DFT results

orthorhombic Cu₃ScY in #63 by r2SCAN => spectral width of the indefinite-permittivity range 0.00 eV, mean interband ε″ (800–2500 nm) 51
monoclinic C₁₅H₁₃F in #9 by r2SCAN+rVV10 shifted to the HSE06 gap => refractive index at 589 nm approximately along c* 1.73, n (E ∥ b, λ = 589 nm) 1.91, 589 nm refractive index along an indicatrix axis inclined at 3° to a 1.93
triclinic Ta₆Al₈O₂₇F in #1 by r2SCAN => occupation n_3p per Al atom 0.6, DOS-weighted average of E − E_VBM over occupied Al 3p states -4.05 eV, occupation n_5d per Ta atom 2.3, DOS-weighted average of E − E_VBM over occupied Ta 5d states -3.79 eV, occupation n_2p per O atom 5.0, DOS-weighted average of E − E_VBM over occupied O 2p states -2.56 eV
rhombohedral Zn₈Mg₃Sc in #160 by r2SCAN => resistivity × MFP, worst axis 18.4 ×10⁻¹⁶ Ω m²